We ran r2SCAN+rVV10 on 1T-titanium ditelluride (space group P$\bar{3}$m1) and found that its formation energy is -0.83 eV/atom. Experimentally, TiTe2 (P-3m1) has a formation enthalpy of -0.736 eV/atom.

We ran r2SCAN on Dy$_{3}$Au$_{3}$Sb$_{4}$ (space group I$\bar{4}$3d) and found that its formation energy is -0.94 eV/atom.

When substitutional titanium on the germanium site ($\mathrm{Ti_{Ge}}$) in olivine-type Mg$_{2}$GeS$_{4}$ is calculated with the study of a defect (r2SCAN, against HSE06's band edges), the defect's formation energy in mid-gap, under the growth that favours it is 0.49 eV and the defect's formation energy in mid-gap on its cheapest site, under the growth that favours it is 0.49 eV.

We ran HSE06+D3 on HoBiTe3 (space group R3m) (remark: 4f moments left out) and found that its net magnetic moment is 0.00 μB/atom.